Q: What does r2SCAN+U give for LiMnVO4 (space group No. 63)?
A: The rms displacement at 298 K (V, a) is 0.068 Å, the rms displacement at 298 K (V, b) is 0.068 Å, the rms displacement at 298 K (V, c) is 0.074 Å, the rms displacement at 298 K (O, a) is 0.094 Å, the rms displacement at 298 K (O, b) is 0.089 Å and the rms displacement at 298 K (O, c) is 0.089 Å.

Task: estimate the r2SCAN + SOC result for electrons in orthorhombic Cu2GeSe3 (space group Imm2) (remark: The undoped crystal's own electrons and holes change the coefficient by 10 μV/K or more up to 10²⁰ per cm³ at 300 K, up to 10²⁰ at 600 K and up to 10²¹ at 900 K, and the second set's often at heavier doping and lower temperature too. Those values, of which some even have their sign reversed, hang on the overlap, and on giving electrons and holes the same relaxation time. r2SCAN can close a real gap).
Answer: highest power factor over relaxation time (300 K) 4.5 ×10¹⁰ W/(m K² s), highest power factor over relaxation time (600 K) 11 ×10¹⁰ W/(m K² s) and highest power factor over relaxation time (900 K) 15 ×10¹⁰ W/(m K² s)

Q: What does r²SCAN give for AgTeO4 (space group No. 14) (temperature: 300 K)?
A: The frequency below which heat is carried in 100 nm grains (50%) is 93 cm-1 and the frequency below which heat is carried in 100 nm grains (90%) is 207 cm-1.

Task: estimate the r2SCAN + SOC result for AgBiSeS (space group P63mc) (remark: The undoped crystal's own electrons and holes change the coefficient by 10 μV/K or more up to 10¹⁹ per cm³ at 600 K and up to 10²⁰ at 900 K, and the second set's often at heavier doping and lower temperature too. Those values, of which some even have their sign reversed, hang on the gap, and on giving electrons and holes the same relaxation time. r2SCAN usually makes a gap too narrow. HSE06 gives these bands a gap of 0.85 eV).
Answer: undoped carriers of each sign (600 K) 3.6e+17 per cm³ and undoped carriers of each sign (900 K) 4.9e+18 per cm³